{"compound": "BiMgKCl6", "space_group": "No. 149", "method": "r2SCAN meta-GGA", "remark": "without LO-TO splitting", "top optical phonon [cm⁻¹]": 278}
{"compound": "Cr3Si", "space_group": "No. 225", "system": "-0.8% uniaxial strain along [001]", "method": "SevenNet-0 (machine-learned potential)", "energy relative to the unstrained cell [meV/atom]": 0.244, "uniaxial stress, positive in tension [GPa]": -0.869}
{"compound": "Hf2Co", "space_group": "P-3m1", "system": "on the lattice of Hf2Ru", "method": "SevenNet-l3i5 (machine-learned potential)", "lowest optical phonon at the zone centre (negative if imaginary) [cm⁻¹]": -59.17}
{"compound": "ReLi3O4", "space_group": "No. 121", "method": "HSEsol+SOC", "volume [Å³ per atom]": 10.5}
{"compound": "Pt5W", "space_group": "No. 189", "system": "+3% uniaxial strain along [1-100], other dimensions held", "method": "optB88-vdW", "density of states within about 0.2 eV of the Fermi level [states/eV per atom]": 1.151, "energy relative to the unstrained cell [meV/atom]": 15.54, "uniaxial stress, positive in tension [GPa]": 9.770}
{"compound": "PdCoAs", "space_group": "No. 216", "method": "SOGGA", "remark": "without LO-TO splitting", "top optical phonon [cm⁻¹]": 251}
{"compound": "ZrTaW2Si2", "space_group": "Fmm2", "method": "r2SCAN+SOC", "density of states within about 0.2 eV of the Fermi level [states/eV per atom]": 0.702}
{"compound": "TiPt6Pd", "space_group": "P4/mmm", "system": "-1% biaxial strain in the (001) plane", "method": "r2SCAN meta-GGA", "lowest optical phonon at the zone centre (negative if imaginary) [cm⁻¹]": 85.02}